We ran GGA-PBEsol on ordered Hf0.4Ti0.6N (C2/m) and found that its volume is 10.2 Å³ per atom.